Calculations on NaP2S6Yb (#2) with PBEsol yield a spin moment of Yb of 0.54 μB. In experiments on PYb (Fm-3m), the ordered moment is 0.79 μB (for Yb). Calculations on NaCl-type PYb with PBEsol yield a spin moment of Yb of 0.00 μB.